Simulation summary

r²SCAN, on the structure from HSE06 gives rhombohedral LiAl(CO₃)₂ (space group R3̄) an optical relative permittivity at the r²SCAN level of 2.70.
r²SCAN, on the structure from HSEsol gives orthorhombic KCuThS₃ (space group Cmcm) an optical relative permittivity at the r²SCAN level of 5.20.
r²SCAN, on the structure from r²SCAN+D4 predicts that orthorhombic AuCl (space group Cmcm) has an optical relative permittivity at the r²SCAN level of 4.65.
r²SCAN, on the structure from r²SCAN predicts that monoclinic MgAu(CN)₃ (space group P2₁/m) has an optical relative permittivity at the r²SCAN level of 3.45.